compound; symmetry; theory; remark; result
Ga2Ag4Ba(321) slab; I4/mmm; r2SCAN; perhaps lowered by a distortion; surface formation energy 0.57 J/m2
TlPtLaH2; P6_3/mmc; r2SCAN; -; "density 10.94 g/cm3; energy relative to the most stable decomposition products 1 meV per atom; energy of cohesion 3.93 eV per atom; DOS at the Fermi level 0.46 per eV per atom"
CuRu63; Fmm2; r2SCAN; -; magnetization M 0.00 μ_B/atom
CdSiP2 chalcopyrite; -; HSE06+D3; -; magnetization M 0.00 μ_B/atom
Ba4Nb3O10; I4/mmm; r2SCAN; -; "density 6.54 g/cm3; energy relative to the most stable decomposition products 0 meV per atom; energy of cohesion 6.37 eV per atom; DOS at the Fermi level 0.26 per eV per atom"
delafossite FeAgO2; R-3m; r2SCAN+U; -; "maximum magnetic moment on an individual atom 4.01 Bohr magnetons; magnetisation μ0M 0.00 T; energy of the lowest non-ferromagnetic order relative to the ferromagnetic state -12 meV per magnetic atom"
Hg3Te2Se; Imm2; r2SCAN+rVV10; -; "density 7.91 g/cm3; energy relative to the most stable decomposition products 14 meV per atom; energy of cohesion 1.83 eV per atom; DOS at the Fermi level 0.01 per eV per atom"
LuNiGa4; Cmcm; r2SCAN; -; formation energy -0.52 eV per atom